Simulation summary

| formula | symmetry | functional | result |
|---|---|---|---|
| Bi4 Cu2 La1 Y1 | P4mm, tetragonal | r²SCAN+rVV10 | L* value 77; color coordinate a* 0.00; b* (CIELAB color) -2; C* value in CIELAB color space 2 |
| In1 Pd9 Y2 | P4/mmm, tetragonal | r2SCAN meta-GGA | electron occupation of the 4d subshell per yttrium atom 2.0; centroid of the occupied Y 4d PDOS (EF = 0) -2.71 eV; electron occupation of the 4d subshell per palladium atom 9.4; centroid of the occupied Pd 4d PDOS (EF = 0) -2.48 eV; electron occupation of the 5s subshell per indium atom 1.2; centroid of the occupied In 5s PDOS (EF = 0) -5.53 eV |
| Am2 I1 O2 | C2/m, monoclinic | r2SCAN meta-GGA | minimum Am–O interatomic distance 2.27 Å; minimum Am–I interatomic distance 3.49 Å |
| Y3AuAl3 | C2/m | r2SCAN meta-GGA | volume dependence of the magnetic moment, ∂ln m/∂ln V -1.10; bulk modulus B 77.2 GPa |